DFT results

Crystal	Space group	System	Theory	Smallest direct quasiparticle gap from G0W0 on top of r2SCAN [eV]	Direct QP gap minus fundamental QP gap (G_0W_0 from r2SCAN) [eV]	measured
BaGa2SiSe6	P1	start: r²SCAN	G0W0@r2SCAN	3.72	0.04	BaGa2SiSe6 (trigonal, R3): band gap = 2.88 eV